[harmonic transition-state theory on r²SCAN+rVV10//rev-vdW-DF2] reaction Al(N(CH3)2)3* → Al(N(CH3)2)2* + N(CH3)2* on Al-terminated θ-CuAl2(001) (remark: the same calculation in rev-vdW-DF2 missed its lab check on barriers): log10 of the forward rate constant in s⁻¹ (200 °C) = 2.0, log10 of the forward rate constant in s⁻¹ (300 °C) = 4.0, log10 of the forward rate constant in s⁻¹ (400 °C) = 5.4, log10 of the backward rate constant in s⁻¹ (300 °C, per site at unit coverages) = 4.6, log10 of the reaction probability per collision from the gas (300 °C) = 0.0
[harmonic transition-state theory on optB88-vdW//rev-vdW-DF2] reaction Al(Me-amd)(CH3)2* → Al(CH3)2* + Me-amd* on Cu(111), Me-amd: N,N'-dimethylacetamidinate (remark: the same calculation in rev-vdW-DF2 missed its lab check on barriers): log10 of the forward rate constant in s⁻¹ (200 °C) = 8.7, log10 of the forward rate constant in s⁻¹ (300 °C) = 9.7, log10 of the forward rate constant in s⁻¹ (400 °C) = 10.4, log10 of the backward rate constant in s⁻¹ (300 °C, per site at unit coverages) = 12.2, log10 of the reaction probability per collision from the gas (300 °C) = -1.9
[harmonic transition-state theory on optB88-vdW//rev-vdW-DF2] SiH(ads) → H(ads) + Si(ads) over Mo(110) at 7.1 nm⁻² SiCl precoverage, slab cell with a surface area of 1.12 nm² (remark: the same calculation in rev-vdW-DF2 missed its lab check on clean surfaces' barriers; the barrier may be far too high, as the top wasn't joined to the reactant; no saddle, as the path falls straight to the products): log10 of the forward rate constant in s⁻¹ (200 °C) = -5.9, log10 of the forward rate constant in s⁻¹ (300 °C) = -2.6, log10 of the forward rate constant in s⁻¹ (400 °C) = -0.2, log10 of the backward rate constant in s⁻¹ (300 °C, per site at unit coverages) = 3.6
[harmonic transition-state theory on r²SCAN+rVV10//rev-vdW-DF2] HfCl2* → HfCl* + Cl* on Hf/N-terminated HfN(100) (remark: the same calculation in rev-vdW-DF2 missed its lab check on barriers): log10 of the forward rate constant in s⁻¹ (200 °C) = -1.4, log10 of the forward rate constant in s⁻¹ (300 °C) = 1.1, log10 of the forward rate constant in s⁻¹ (400 °C) = 2.8
[harmonic transition-state theory on rev-vdW-DF2] H-loss step Ti(NH)(a) → TiN(a) + H(a) on the N/Ti-terminated TiN(100) slab (remark: this method missed its lab check on barriers; the barrier may be too low, as DFT didn't follow the whole path): log10 of the forward rate constant in s⁻¹ (200 °C) = 5.1, log10 of the forward rate constant in s⁻¹ (300 °C) = 6.3, log10 of the forward rate constant in s⁻¹ (400 °C) = 7.1, log10 of the backward rate constant in s⁻¹ (300 °C, per site at unit coverages) = 11.5
[harmonic transition-state theory on rev-vdW-DF2] C6H6(a) + O(a) → cyclo[CCHCHCHCHCH](a) + OH(a) step on the Ir(211) slab (remark: this method missed its lab check on barriers): log10 of the forward rate constant in s⁻¹ (200 °C, per site at unit coverages) = -3.4, log10 of the forward rate constant in s⁻¹ (300 °C, per site at unit coverages) = -0.5, log10 of the forward rate constant in s⁻¹ (400 °C, per site at unit coverages) = 1.5, log10 of the backward rate constant in s⁻¹ (300 °C, per site at unit coverages) = 2.4
[harmonic transition-state theory on optB88-vdW//rev-vdW-DF2] the reaction CH3NH* → CH2NH* + H* on Al/Sc-terminated Al3Sc(111) (remark: the same calculation in rev-vdW-DF2 missed its lab check on barriers): log10 of the forward rate constant in s⁻¹ (200 °C) = 4.1, log10 of the forward rate constant in s⁻¹ (300 °C) = 5.6, log10 of the forward rate constant in s⁻¹ (400 °C) = 6.6, log10 of the backward rate constant in s⁻¹ (300 °C, per site at unit coverages) = 3.9
[harmonic transition-state theory on optB88-vdW//rev-vdW-DF2] reaction cyclo[C(CH2CH3)(Si)CHCHCHCH]* → (EtCp)* + Si* on Si-terminated IrSi(011) (axes b < a < c) (remark: the same calculation in rev-vdW-DF2 missed its lab check on barriers): log10 of the forward rate constant in s⁻¹ (200 °C) = 6.9, log10 of the forward rate constant in s⁻¹ (300 °C) = 8.0, log10 of the forward rate constant in s⁻¹ (400 °C) = 8.8, log10 of the backward rate constant in s⁻¹ (300 °C, per site at unit coverages) = 6.7
[harmonic transition-state theory on RPBE//rev-vdW-DF2] elementary step SiH3Cl* + * → SiH2Cl* + H* on NbSi2(10-12) with Si termination: log10 of the forward rate constant in s⁻¹ (200 °C) = 13.0, log10 of the forward rate constant in s⁻¹ (300 °C) = 13.1, log10 of the forward rate constant in s⁻¹ (400 °C) = 13.1, log10 of the backward rate constant in s⁻¹ (300 °C, per site at unit coverages) = 9.2, log10 of the reaction probability per collision from the gas (300 °C) = -1.8
[harmonic transition-state theory on optB88-vdW//rev-vdW-DF2] SiHI3* → SiHI2* + I* on Ni/Si-terminated NiSi(111) (remark: the same calculation in rev-vdW-DF2 missed its lab check on barriers; the saddle is mainly another motion than the bond's breaking; further bonds break past the saddle): log10 of the forward rate constant in s⁻¹ (200 °C) = 11.3, log10 of the forward rate constant in s⁻¹ (300 °C) = 11.5, log10 of the forward rate constant in s⁻¹ (400 °C) = 11.7, log10 of the backward rate constant in s⁻¹ (300 °C, per site at unit coverages) = -2.1, log10 of the reaction probability per collision from the gas (300 °C) = 0.0
[harmonic transition-state theory on RPBE//rev-vdW-DF2] the reaction RuH2(PF3)4* + H* → RuH(PF3)4* + H2* on Ru/Si-terminated CsCl-type RuSi(110) (remark: only an estimate, as no saddle converged): log10 of the forward rate constant in s⁻¹ (200 °C, per site at unit coverages) = 7.6, log10 of the forward rate constant in s⁻¹ (300 °C, per site at unit coverages) = 8.5, log10 of the forward rate constant in s⁻¹ (400 °C, per site at unit coverages) = 9.1, log10 of the backward rate constant in s⁻¹ (300 °C, per site at unit coverages) = 9.2
[harmonic transition-state theory on optB88-vdW//rev-vdW-DF2] surface reaction W(CO)6* + O* ⟶ W(CO)5* + CO2* on the W(110) slab (remark: the same calculation in rev-vdW-DF2 missed its lab check on barriers; a lower minimum lies just before the saddle; DFT didn't follow the whole path): log10 of the forward rate constant in s⁻¹ (200 °C, per site at unit coverages) = 11.9, log10 of the forward rate constant in s⁻¹ (300 °C, per site at unit coverages) = 11.9, log10 of the forward rate constant in s⁻¹ (400 °C, per site at unit coverages) = 11.9
[harmonic transition-state theory on RPBE//rev-vdW-DF2] loss of one H atom from adsorbed CH3CH to the Ru(0001) surface, leaving CH2CH* and H*: log10 of the forward rate constant in s⁻¹ (200 °C) = 8.4, log10 of the forward rate constant in s⁻¹ (300 °C) = 9.1, log10 of the forward rate constant in s⁻¹ (400 °C) = 9.7, log10 of the backward rate constant in s⁻¹ (300 °C, per site at unit coverages) = 7.8
[harmonic transition-state theory on optB88-vdW//rev-vdW-DF2] surface reaction cyclo[CCCH2CH2CHCHCH2CH](ads) → cyclo[CCCH2CH2CCHCH2CH](ads) + H(ads) on Rh(211) (remark: the same calculation in rev-vdW-DF2 missed its lab check on barriers): log10 of the forward rate constant in s⁻¹ (200 °C) = 6.0, log10 of the forward rate constant in s⁻¹ (300 °C) = 7.3, log10 of the forward rate constant in s⁻¹ (400 °C) = 8.2, log10 of the backward rate constant in s⁻¹ (300 °C, per site at unit coverages) = 8.9
[harmonic transition-state theory on rev-vdW-DF2] SiBrN(CH3)2(ads) → SiN(CH3)2(ads) + Br(ads) on TiSi(210) (Si termination, b < c < a setting) (remark: this method missed its lab check on barriers): log10 of the forward rate constant in s⁻¹ (200 °C) = 12.3, log10 of the forward rate constant in s⁻¹ (300 °C) = 12.3, log10 of the forward rate constant in s⁻¹ (400 °C) = 12.4, log10 of the backward rate constant in s⁻¹ (300 °C, per site at unit coverages) = 11.9
[harmonic transition-state theory on RPBE//rev-vdW-DF2] dissociation step Mo(NH2)(CO)2(ad) → Mo(NH2)(CO)(ad) + CO(ad) on β-Mo2N(001) with mixed Mo/N termination (remark: the surface itself rearranges): log10 of the forward rate constant in s⁻¹ (200 °C) = -2.0, log10 of the forward rate constant in s⁻¹ (300 °C) = 0.5, log10 of the forward rate constant in s⁻¹ (400 °C) = 2.2
[harmonic transition-state theory on rev-vdW-DF2] SiH3SiH(a) → SiH3(a) + SiH(a) at the Si-terminated MoSi2(112) surface, tetragonal polymorph (remark: this method missed its lab check on barriers): log10 of the forward rate constant in s⁻¹ (200 °C) = 5.6, log10 of the forward rate constant in s⁻¹ (300 °C) = 6.7, log10 of the forward rate constant in s⁻¹ (400 °C) = 7.5
[harmonic transition-state theory on RPBE//rev-vdW-DF2] reaction CH3NH(a) → CH2NH(a) + H(a) on δ-Ni2Si(100), Ni termination, b < a < c axis convention: log10 of the forward rate constant in s⁻¹ (200 °C) = 3.0, log10 of the forward rate constant in s⁻¹ (300 °C) = 4.7, log10 of the forward rate constant in s⁻¹ (400 °C) = 5.9, log10 of the backward rate constant in s⁻¹ (300 °C, per site at unit coverages) = 9.1
[harmonic transition-state theory on RPBE//rev-vdW-DF2] H atom transfer from adsorbed CH3C to the Si-terminated C54-TiSi2(111) surface, leaving CH2C*: log10 of the forward rate constant in s⁻¹ (200 °C) = 5.4, log10 of the forward rate constant in s⁻¹ (300 °C) = 6.6, log10 of the forward rate constant in s⁻¹ (400 °C) = 7.4, log10 of the backward rate constant in s⁻¹ (300 °C, per site at unit coverages) = 9.1
[harmonic transition-state theory on optB88-vdW//rev-vdW-DF2] SiHCH3* → SiCH3* + H* on the Si-terminated tetragonal WSi2(112) surface (remark: the same calculation in rev-vdW-DF2 missed its lab check on barriers; the barrier may be too low, as DFT didn't follow the whole path): log10 of the forward rate constant in s⁻¹ (200 °C) = 7.4, log10 of the forward rate constant in s⁻¹ (300 °C) = 8.4, log10 of the forward rate constant in s⁻¹ (400 °C) = 9.1, log10 of the backward rate constant in s⁻¹ (300 °C, per site at unit coverages) = 6.4
[harmonic transition-state theory on optB88-vdW//rev-vdW-DF2] the reaction Co(CO)2(NO)* → Co(CO)2* + NO* on Co/Si-terminated CoSi(100) (remark: the same calculation in rev-vdW-DF2 missed its lab check on barriers; no saddle was found on the path): log10 of the forward rate constant in s⁻¹ (200 °C) = 11.1, log10 of the forward rate constant in s⁻¹ (300 °C) = 11.6, log10 of the forward rate constant in s⁻¹ (400 °C) = 12.0, log10 of the backward rate constant in s⁻¹ (300 °C, per site at unit coverages) = 10.9
[harmonic transition-state theory on rev-vdW-DF2] elementary step AlH3Cl* + * → AlH2Cl* + H* on Al3Ti(110) with Al termination (remark: this method missed its lab check on barriers; the saddle is mainly another motion than the bond's breaking): log10 of the forward rate constant in s⁻¹ (200 °C) = 11.1, log10 of the forward rate constant in s⁻¹ (300 °C) = 11.4, log10 of the forward rate constant in s⁻¹ (400 °C) = 11.6, log10 of the backward rate constant in s⁻¹ (300 °C, per site at unit coverages) = 10.8
[harmonic transition-state theory on RPBE//rev-vdW-DF2] dissociation of adsorbed C2H2 into 2 adsorbed CH on the Al-terminated Al3Ta(110) surface: log10 of the forward rate constant in s⁻¹ (200 °C) = 3.8, log10 of the forward rate constant in s⁻¹ (300 °C) = 5.5, log10 of the forward rate constant in s⁻¹ (400 °C) = 6.7, log10 of the backward rate constant in s⁻¹ (300 °C, per site at unit coverages) = 7.0, log10 of the reaction probability per collision from the gas (300 °C) = -1.7
[harmonic transition-state theory on RPBE//rev-vdW-DF2] the reaction Ta(NH)F* + H* → Ta(NH)* + HF* on N-terminated ε-TaN(10-11) (remark: a reactant or product has no intact minimum): log10 of the forward rate constant in s⁻¹ (200 °C, per site at unit coverages) = -25.4, log10 of the forward rate constant in s⁻¹ (300 °C, per site at unit coverages) = -18.5, log10 of the forward rate constant in s⁻¹ (400 °C, per site at unit coverages) = -13.6
[harmonic transition-state theory on r²SCAN+rVV10//rev-vdW-DF2] AlCl2F* → AlCl2* + F* on Al/Co-terminated CoAl(110) (remark: the same calculation in rev-vdW-DF2 missed its lab check on barriers; no saddle was found on the path; the slab's lower magnetic state isn't used): log10 of the forward rate constant in s⁻¹ (200 °C) = 8.2, log10 of the forward rate constant in s⁻¹ (300 °C) = 9.2, log10 of the forward rate constant in s⁻¹ (400 °C) = 10.0, log10 of the backward rate constant in s⁻¹ (300 °C, per site at unit coverages) = 13.1, log10 of the reaction probability per collision from the gas (300 °C) = 0.0
[harmonic transition-state theory on rev-vdW-DF2] reaction AlH2(Cp)* → AlH2* + (Cp)* on Al/Ir-terminated IrAl(110) (remark: this method missed its lab check on barriers; a bond is so stretched that an adsorbate may be little more than its pieces; the barrier may be far too high, as the path may not begin at the reactant's lowest pose): log10 of the forward rate constant in s⁻¹ (200 °C) = -4.5, log10 of the forward rate constant in s⁻¹ (300 °C) = -1.5, log10 of the forward rate constant in s⁻¹ (400 °C) = 0.6, log10 of the backward rate constant in s⁻¹ (300 °C, per site at unit coverages) = -0.6